Relaxed structures from a DFT study of CHOH adsorbed on Rh(111) precovered with 2.5 Me-amd per nm²

They can include metastable forms and reference structures, such as a clean host or a free molecule. Learned potentials proposed many of the starting structures, and made any amorphous part.

A slab (C17H38N8ORh100), relaxed in rev-vdW-DF2 with the first 50 atoms held:
164
Lattice="13.4753 0 0 -6.7377 11.67 0 0 0 25" pbc="T T F"
Rh 0 1.556 6
Rh 2.695 1.556 6
Rh 5.39 1.556 6
Rh 8.085 1.556 6
Rh 10.78 1.556 6
Rh -1.347 3.89 6
Rh 1.348 3.89 6
Rh 4.043 3.89 6
Rh 6.738 3.89 6
Rh 9.433 3.89 6
Rh -2.695 6.224 6
Rh 0 6.224 6
Rh 2.695 6.224 6
Rh 5.39 6.224 6
Rh 8.085 6.224 6
Rh -4.043 8.558 6
Rh -1.347 8.558 6
Rh 1.348 8.558 6
Rh 4.043 8.558 6
Rh 6.738 8.558 6
Rh -5.39 10.892 6
Rh -2.695 10.892 6
Rh 0 10.892 6
Rh 2.695 10.892 6
Rh 5.39 10.892 6
Rh 1.348 0.778 8.2
Rh 4.043 0.778 8.2
Rh 6.738 0.778 8.2
Rh 9.433 0.778 8.2
Rh 12.128 0.778 8.2
Rh 0 3.112 8.2
Rh 2.695 3.112 8.2
Rh 5.39 3.112 8.2
Rh 8.085 3.112 8.2
Rh 10.78 3.112 8.2
Rh -1.347 5.446 8.2
Rh 1.348 5.446 8.2
Rh 4.043 5.446 8.2
Rh 6.738 5.446 8.2
Rh 9.433 5.446 8.2
Rh -2.695 7.78 8.2
Rh 0 7.78 8.2
Rh 2.695 7.78 8.2
Rh 5.39 7.78 8.2
Rh 8.085 7.78 8.2
Rh -4.043 10.114 8.2
Rh -1.347 10.114 8.2
Rh 1.348 10.114 8.2
Rh 4.043 10.114 8.2
Rh 6.738 10.114 8.2
Rh 1.348 2.337 10.342
Rh -0.004 9.33 10.344
Rh 5.392 9.33 10.347
Rh 2.697 0.003 10.37
Rh -1.353 2.344 10.379
Rh 6.751 2.325 10.374
Rh 9.42 2.329 10.368
Rh 4.048 2.351 10.374
Rh -2.682 4.666 10.379
Rh -0.003 4.669 10.373
Rh 2.709 4.661 10.369
Rh 5.398 4.668 10.376
Rh 8.088 4.678 10.351
Rh -4.039 6.999 10.367
Rh -1.339 6.994 10.379
Rh 1.338 6.986 10.382
Rh 4.058 6.994 10.38
Rh 6.733 6.996 10.386
Rh -5.396 9.349 10.371
Rh -2.694 9.347 10.366
Rh 2.692 9.343 10.374
Rh -6.724 11.664 10.375
Rh -1.362 11.665 10.375
Rh 1.345 11.664 10.375
Rh 4.033 11.66 10.377
Rh 0.01 1.558 12.507
Rh 2.693 1.576 12.504
Rh 5.39 1.556 12.503
Rh 10.807 1.551 12.504
Rh 1.359 3.88 12.501
Rh 6.752 3.875 12.504
Rh 9.427 3.851 12.489
Rh 2.68 6.239 12.509
Rh -4.048 8.576 12.488
Rh -1.361 8.552 12.508
Rh 1.335 8.556 12.506
Rh 4.04 8.56 12.507
Rh 6.742 8.552 12.514
Rh -0.021 10.872 12.504
Rh 5.398 10.885 12.509
Rh 8.091 1.537 12.645
Rh -1.337 3.885 12.645
Rh 4.043 3.899 12.645
Rh -2.745 6.228 12.648
Rh -0.025 6.217 12.637
Rh 5.397 6.215 12.647
Rh -2.697 10.888 12.643
Rh 8.113 6.208 12.666
Rh -5.383 10.893 12.657
Rh 2.694 10.894 12.654
C 9.441 6.105 14.229
N 8.17 1.408 14.69
N -1.243 4.032 14.683
N 4.096 4.052 14.684
N -0.066 6.043 14.675
N 5.267 6.071 14.688
N -5.18 10.918 14.697
N -2.847 10.862 14.688
N 2.577 11.045 14.697
H 2.778 2.429 14.789
H 10.888 2.435 14.807
H 6.916 3.081 14.781
H 9.446 5.132 14.763
H -3.979 7.951 14.766
H 0.695 7.987 14.798
H 6.044 8.008 14.806
H 3.363 9.109 14.813
H -0.785 10.514 14.772
H 6.217 10.742 14.814
O -4.004 7.069 15.221
C 8.787 0.419 15.346
C -0.575 4.994 15.328
C 4.739 5.029 15.337
C -4.009 10.951 15.345
C 0.582 7.099 15.445
C 7.553 2.485 15.457
C 3.454 2.993 15.456
C 11.587 2.982 15.463
C 5.882 7.141 15.47
C 3.163 9.963 15.483
C -1.607 10.793 15.454
C 7.067 10.955 15.483
H 1.599 6.809 15.776
H 5.4 0.099 15.902
H 0.148 0.282 15.929
H -1.163 2.241 15.851
H 4.187 2.27 15.864
H 8.299 3.175 15.898
H 6.871 6.854 15.87
H 4.125 10.25 15.947
H -1.649 10.026 16.249
H 6.904 2.1 16.267
H 2.84 3.392 16.284
H 11.005 3.391 16.309
H -0.017 7.403 16.322
H 5.231 7.474 16.299
H 2.478 9.608 16.276
H 7.063 10.196 16.287
C -0.392 4.895 16.827
C 4.876 4.955 16.844
C 8.896 0.479 16.855
C -4.009 11.079 16.854
H 0.558 5.346 17.136
H 9.832 0.023 17.2
H 1.908 0.054 17.191
H 8.869 1.512 17.218
H -0.393 3.851 17.158
H 4.839 3.919 17.197
H 5.828 5.391 17.169
H -3.07 11.506 17.22
H 4.066 5.511 17.347
H -4.142 10.094 17.333
H 1.328 11.602 17.335
H -1.202 5.421 17.361

A slab (C17H38N8ORh100), relaxed in rev-vdW-DF2 with the first 50 atoms held:
164
Lattice="13.4753 0 0 -6.7377 11.67 0 0 0 25" pbc="T T F"
Rh 0 1.556 6
Rh 2.695 1.556 6
Rh 5.39 1.556 6
Rh 8.085 1.556 6
Rh 10.78 1.556 6
Rh -1.347 3.89 6
Rh 1.348 3.89 6
Rh 4.043 3.89 6
Rh 6.738 3.89 6
Rh 9.433 3.89 6
Rh -2.695 6.224 6
Rh 0 6.224 6
Rh 2.695 6.224 6
Rh 5.39 6.224 6
Rh 8.085 6.224 6
Rh -4.043 8.558 6
Rh -1.347 8.558 6
Rh 1.348 8.558 6
Rh 4.043 8.558 6
Rh 6.738 8.558 6
Rh -5.39 10.892 6
Rh -2.695 10.892 6
Rh 0 10.892 6
Rh 2.695 10.892 6
Rh 5.39 10.892 6
Rh 1.348 0.778 8.2
Rh 4.043 0.778 8.2
Rh 6.738 0.778 8.2
Rh 9.433 0.778 8.2
Rh 12.128 0.778 8.2
Rh 0 3.112 8.2
Rh 2.695 3.112 8.2
Rh 5.39 3.112 8.2
Rh 8.085 3.112 8.2
Rh 10.78 3.112 8.2
Rh -1.347 5.446 8.2
Rh 1.348 5.446 8.2
Rh 4.043 5.446 8.2
Rh 6.738 5.446 8.2
Rh 9.433 5.446 8.2
Rh -2.695 7.78 8.2
Rh 0 7.78 8.2
Rh 2.695 7.78 8.2
Rh 5.39 7.78 8.2
Rh 8.085 7.78 8.2
Rh -4.043 10.114 8.2
Rh -1.347 10.114 8.2
Rh 1.348 10.114 8.2
Rh 4.043 10.114 8.2
Rh 6.738 10.114 8.2
Rh 8.083 4.67 10.343
Rh -2.696 9.34 10.342
Rh 4.047 11.668 10.341
Rh 0.004 0.001 10.372
Rh 2.685 0 10.385
Rh -1.333 2.334 10.375
Rh 1.343 2.322 10.384
Rh 4.038 2.333 10.362
Rh 6.751 2.33 10.371
Rh 9.424 2.326 10.378
Rh -2.695 4.68 10.377
Rh 0 4.683 10.368
Rh 2.703 4.657 10.35
Rh 5.387 4.674 10.385
Rh -4.028 6.998 10.376
Rh -1.344 7.006 10.373
Rh 1.336 6.993 10.376
Rh 4.042 6.993 10.377
Rh 6.725 6.995 10.385
Rh 2.707 9.321 10.37
Rh 5.38 9.328 10.372
Rh -5.397 9.352 10.384
Rh 0.005 9.351 10.374
Rh -1.337 11.664 10.367
Rh 1.352 11.666 10.372
Rh 10.78 1.543 12.506
Rh 5.41 1.553 12.492
Rh -1.361 3.866 12.503
Rh 1.323 3.907 12.488
Rh 6.744 3.899 12.504
Rh 9.428 3.887 12.512
Rh 2.677 6.212 12.507
Rh 8.091 6.225 12.51
Rh -4.038 8.565 12.505
Rh -1.351 8.583 12.504
Rh 1.349 8.556 12.501
Rh 6.759 8.569 12.514
Rh -2.691 10.893 12.504
Rh 2.715 10.884 12.498
Rh 5.375 10.883 12.507
Rh -0.005 1.547 12.646
Rh -0.011 6.226 12.645
Rh 4.054 8.55 12.643
Rh -5.38 10.917 12.645
Rh 0.003 10.896 12.644
Rh 2.733 1.587 12.652
Rh 8.087 1.551 12.653
Rh 4.026 3.877 12.651
Rh -2.689 6.223 12.656
Rh 5.383 6.227 12.652
C 3.531 2.646 14.215
N 0.012 1.375 14.683
N 7.968 1.394 14.692
H 4.392 2.164 14.726
N -2.489 6.234 14.698
N -0.156 6.256 14.692
N 5.296 6.393 14.698
N 4.151 8.428 14.682
N 0.057 11.046 14.685
N -5.487 11.07 14.687
H -0.862 3.275 14.801
H 8.785 3.314 14.804
H 1.93 3.522 14.786
H 6.134 4.48 14.793
H 8.913 5.997 14.811
H 1.93 6.064 14.776
H -1.221 9.391 14.777
H -4.123 9.491 14.795
H 2.902 10.102 14.796
O 2.713 3.107 15.23
C 0.571 0.35 15.335
C 7.427 0.355 15.341
C -1.32 6.302 15.347
C 4.775 7.444 15.341
C 3.595 9.539 15.445
C -0.653 2.414 15.46
C 8.57 2.466 15.476
C 5.86 5.297 15.482
C 9.759 6.206 15.487
C 1.087 6.276 15.457
C -4.818 10.03 15.462
C -0.589 9.989 15.456
H 4.377 10.25 15.781
H 11.848 2.075 15.863
H 9.533 2.161 15.93
H 1.286 7.268 15.909
H 0.146 9.297 15.911
H 7.943 9.282 15.86
H 6.78 5.593 16.02
H -3.925 7.176 15.977
H 5.129 4.886 16.201
H -1.246 10.392 16.249
H -0.025 2.774 16.296
H 7.896 2.831 16.273
H 9.777 5.414 16.259
H 1.106 5.508 16.253
H 3.022 9.196 16.326
H -4.223 10.446 16.295
C 0.431 0.276 16.841
C 4.887 7.538 16.848
C 7.534 0.296 16.85
C -1.333 6.425 16.856
H 8.476 0.739 17.195
H 12.934 0.667 17.163
H -0.396 6.841 17.239
H 5.675 6.889 17.239
H -2.153 7.076 17.187
H 5.109 8.569 17.155
H -6.219 10.916 17.203
H 0.756 10.933 17.213
H 1.214 0.879 17.333
H 6.71 0.853 17.328
H -1.485 5.441 17.331
H 3.94 7.247 17.333

A slab (C17H38N8ORh100), relaxed in rev-vdW-DF2 with the first 50 atoms held:
164
Lattice="13.4753 0 0 -6.7377 11.67 0 0 0 25" pbc="T T F"
Rh 0 1.556 6
Rh 2.695 1.556 6
Rh 5.39 1.556 6
Rh 8.085 1.556 6
Rh 10.78 1.556 6
Rh -1.347 3.89 6
Rh 1.348 3.89 6
Rh 4.043 3.89 6
Rh 6.738 3.89 6
Rh 9.433 3.89 6
Rh -2.695 6.224 6
Rh 0 6.224 6
Rh 2.695 6.224 6
Rh 5.39 6.224 6
Rh 8.085 6.224 6
Rh -4.043 8.558 6
Rh -1.347 8.558 6
Rh 1.348 8.558 6
Rh 4.043 8.558 6
Rh 6.738 8.558 6
Rh -5.39 10.892 6
Rh -2.695 10.892 6
Rh 0 10.892 6
Rh 2.695 10.892 6
Rh 5.39 10.892 6
Rh 1.348 0.778 8.2
Rh 4.043 0.778 8.2
Rh 6.738 0.778 8.2
Rh 9.433 0.778 8.2
Rh 12.128 0.778 8.2
Rh 0 3.112 8.2
Rh 2.695 3.112 8.2
Rh 5.39 3.112 8.2
Rh 8.085 3.112 8.2
Rh 10.78 3.112 8.2
Rh -1.347 5.446 8.2
Rh 1.348 5.446 8.2
Rh 4.043 5.446 8.2
Rh 6.738 5.446 8.2
Rh 9.433 5.446 8.2
Rh -2.695 7.78 8.2
Rh 0 7.78 8.2
Rh 2.695 7.78 8.2
Rh 5.39 7.78 8.2
Rh 8.085 7.78 8.2
Rh -4.043 10.114 8.2
Rh -1.347 10.114 8.2
Rh 1.348 10.114 8.2
Rh 4.043 10.114 8.2
Rh 6.738 10.114 8.2
Rh 5.395 0.002 10.343
Rh -2.7 4.678 10.349
Rh 2.696 4.669 10.343
Rh 5.394 9.332 10.345
Rh 1.357 2.328 10.372
Rh 4.031 2.329 10.374
Rh 6.742 2.349 10.379
Rh 9.45 2.33 10.368
Rh 12.123 2.325 10.377
Rh -0.007 4.683 10.375
Rh 5.394 4.666 10.374
Rh 8.073 4.67 10.379
Rh -1.352 7.003 10.39
Rh 1.335 6.995 10.38
Rh 4.06 6.991 10.38
Rh 6.73 6.997 10.381
Rh 9.428 6.995 10.37
Rh -2.68 9.326 10.367
Rh -0.012 9.323 10.372
Rh 2.693 9.344 10.378
Rh -5.387 9.351 10.374
Rh -6.724 11.66 10.369
Rh -4.04 11.669 10.374
Rh 1.363 11.658 10.37
Rh 4.047 11.668 10.372
Rh 5.389 1.54 12.509
Rh 8.058 1.548 12.502
Rh -0.015 1.567 12.505
Rh -1.351 3.886 12.507
Rh 1.344 3.895 12.506
Rh 4.019 3.884 12.503
Rh 9.435 3.85 12.486
Rh 2.697 6.219 12.512
Rh -4.039 8.6 12.495
Rh 1.375 8.564 12.506
Rh 4.055 8.553 12.508
Rh 6.752 8.554 12.511
Rh -2.672 10.891 12.5
Rh -0.003 10.899 12.509
Rh 5.403 10.873 12.5
Rh 10.78 1.543 12.641
Rh 2.684 1.553 12.648
Rh 6.727 3.88 12.64
Rh -0.01 6.234 12.641
Rh 5.409 6.209 12.644
Rh 8.128 6.233 12.647
Rh -1.338 8.559 12.639
Rh -2.737 6.192 12.655
Rh -5.396 10.9 12.656
Rh 2.701 10.895 12.652
C 9.424 6.037 14.22
N 2.616 1.408 14.687
N 10.744 1.382 14.681
N 6.666 4.017 14.682
H 9.409 5.054 14.736
N 5.474 6.021 14.686
N -0.083 6.413 14.685
N -1.212 8.453 14.681
N -5.384 11.115 14.697
N 2.781 11.068 14.691
H 8.036 2.437 14.774
H 3.54 3.283 14.793
H 11.559 3.305 14.804
H 0.681 4.468 14.806
H -4.071 7.866 14.769
H 4.637 7.933 14.802
H 1.4 9.505 14.818
H 6.698 9.56 14.79
H -2.494 10.103 14.792
O 9.411 6.985 15.226
C 10.213 0.343 15.335
C 2.024 0.405 15.344
C 6.022 4.989 15.336
C -0.585 7.468 15.333
C 11.446 2.41 15.441
C 7.356 2.985 15.449
C 3.309 2.434 15.458
C 0.537 5.344 15.462
C 4.84 7.076 15.468
C -1.814 9.536 15.452
C 2.101 10.043 15.477
C 7.334 10.14 15.478
H -1.008 2.09 15.731
H 1.536 5.63 15.846
H -1.06 10.255 15.829
H 4.271 2.066 15.865
H 6.657 2.239 15.875
H 3.865 6.757 15.887
H 2.803 9.293 15.891
H 7.986 9.416 16.005
H 6.668 10.624 16.216
H 10.89 2.716 16.346
H 2.692 2.822 16.289
H 7.971 3.41 16.264
H -0.098 5.024 16.309
H 5.487 7.435 16.289
H -2.411 9.157 16.301
H 1.514 10.479 16.306
C 10.403 0.236 16.834
C 5.912 4.927 16.845
C -0.438 7.551 16.838
C 2.123 0.365 16.855
H 11.368 0.657 17.137
H 3.122 0.678 17.185
H 5.983 3.897 17.21
H 4.956 5.342 17.186
H 0.487 7.068 17.171
H -0.417 8.592 17.178
H 3.633 10.861 17.163
H -4.8 11.03 17.247
H 1.394 1.05 17.32
H 6.719 5.512 17.319
H -1.283 7.049 17.339
H 9.614 0.784 17.378

A slab (C17H38N8ORh100), relaxed in rev-vdW-DF2 with the first 50 atoms held:
164
Lattice="13.4753 0 0 -6.7377 11.67 0 0 0 25" pbc="T T F"
Rh 0 1.556 6
Rh 2.695 1.556 6
Rh 5.39 1.556 6
Rh 8.085 1.556 6
Rh 10.78 1.556 6
Rh -1.347 3.89 6
Rh 1.348 3.89 6
Rh 4.043 3.89 6
Rh 6.738 3.89 6
Rh 9.433 3.89 6
Rh -2.695 6.224 6
Rh 0 6.224 6
Rh 2.695 6.224 6
Rh 5.39 6.224 6
Rh 8.085 6.224 6
Rh -4.043 8.558 6
Rh -1.347 8.558 6
Rh 1.348 8.558 6
Rh 4.043 8.558 6
Rh 6.738 8.558 6
Rh -5.39 10.892 6
Rh -2.695 10.892 6
Rh 0 10.892 6
Rh 2.695 10.892 6
Rh 5.39 10.892 6
Rh 1.348 0.778 8.2
Rh 4.043 0.778 8.2
Rh 6.738 0.778 8.2
Rh 9.433 0.778 8.2
Rh 12.128 0.778 8.2
Rh 0 3.112 8.2
Rh 2.695 3.112 8.2
Rh 5.39 3.112 8.2
Rh 8.085 3.112 8.2
Rh 10.78 3.112 8.2
Rh -1.347 5.446 8.2
Rh 1.348 5.446 8.2
Rh 4.043 5.446 8.2
Rh 6.738 5.446 8.2
Rh 9.433 5.446 8.2
Rh -2.695 7.78 8.2
Rh 0 7.78 8.2
Rh 2.695 7.78 8.2
Rh 5.39 7.78 8.2
Rh 8.085 7.78 8.2
Rh -4.043 10.114 8.2
Rh -1.347 10.114 8.2
Rh 1.348 10.114 8.2
Rh 4.043 10.114 8.2
Rh 6.738 10.114 8.2
Rh 0.001 -0.001 10.34
Rh 6.741 2.333 10.342
Rh 4.04 6.999 10.346
Rh 2.697 0.015 10.371
Rh 10.773 0.011 10.374
Rh 1.36 2.325 10.371
Rh 4.044 2.331 10.373
Rh 9.434 2.333 10.374
Rh 12.116 2.345 10.401
Rh 0.007 4.667 10.352
Rh 2.709 4.662 10.374
Rh 5.381 4.66 10.379
Rh 8.102 4.668 10.382
Rh 10.771 4.671 10.382
Rh -4.043 7.016 10.374
Rh -1.346 6.996 10.355
Rh 1.348 7.015 10.374
Rh 6.743 7.011 10.384
Rh -5.387 9.334 10.377
Rh -2.708 9.326 10.374
Rh -0.003 9.33 10.375
Rh 2.684 9.327 10.378
Rh 5.403 9.326 10.37
Rh -1.338 11.659 10.368
Rh 1.335 11.662 10.369
Rh 0.002 1.539 12.507
Rh 8.065 1.548 12.507
Rh 5.407 1.553 12.499
Rh -1.311 3.847 12.533
Rh 1.347 3.899 12.505
Rh 6.736 3.881 12.512
Rh 2.674 6.227 12.505
Rh 5.387 6.218 12.516
Rh 8.097 6.198 12.506
Rh -1.366 8.589 12.503
Rh 4.046 8.552 12.507
Rh -5.396 10.914 12.504
Rh -2.701 10.9 12.495
Rh 2.709 10.891 12.502
Rh 5.395 10.89 12.499
Rh 2.692 1.563 12.644
Rh 9.41 3.868 12.644
Rh -2.666 6.24 12.622
Rh -0.028 6.205 12.616
Rh -4.054 8.555 12.645
Rh 1.341 8.568 12.646
Rh 0.01 10.89 12.643
Rh 10.775 1.547 12.653
Rh 4.038 3.887 12.651
Rh 6.741 8.551 12.653
C -1.337 5.93 14.126
N 10.531 1.606 14.702
N 2.741 1.715 14.685
N 3.917 3.731 14.69
N 9.556 3.722 14.738
O -1.367 4.607 14.667
N -4.23 8.644 14.695
N 6.912 8.584 14.696
N 1.235 8.73 14.695
N 0.066 10.751 14.687
H 1.486 0.041 14.767
H 5.463 0.683 14.783
H -2.345 4.328 14.782
H 4.757 5.641 14.789
H 2.04 6.804 14.809
H 4.834 8.778 14.794
H -2.167 8.972 14.794
H -1.248 6.669 14.943
H 5.111 11.667 14.876
H 8.827 5.666 14.951
C 9.833 2.533 15.34
C 3.351 2.708 15.34
C 8.08 8.584 15.348
C 0.698 9.771 15.342
C 6.161 0.146 15.449
C 11.011 0.44 15.44
C 2.061 0.681 15.459
H 7.695 4.423 15.532
C 8.765 4.703 15.484
C 4.494 4.817 15.473
C 1.828 7.653 15.481
C 5.68 8.592 15.477
C -3.004 8.745 15.476
H 3.492 11.33 15.529
H 6.888 0.891 15.826
H 2.774 0.024 15.992
H 5.426 4.513 15.989
H 5.492 7.623 15.979
H -2.761 7.803 16.004
H 2.784 7.95 15.951
H 1.346 1.108 16.186
H 3.785 5.216 16.222
H 5.675 9.393 16.24
H -3.053 9.563 16.22
H 1.142 7.284 16.266
H -1.167 11.426 16.299
H 11.384 0.708 16.444
H 9.149 4.854 16.51
C 9.37 2.305 16.762
C 3.394 2.685 16.854
H 8.357 2.707 16.898
C 8.079 8.522 16.862
C 0.81 9.836 16.852
H 9.35 1.24 17.01
H 3.344 1.662 17.241
H 4.314 3.146 17.231
H -4.487 8.043 17.242
H 7.218 7.956 17.235
H 1.746 9.382 17.196
H 0.784 10.871 17.21
H 2.542 3.246 17.276
H -0.019 9.293 17.337
H -5.449 9.534 17.299
H 10.026 2.814 17.488
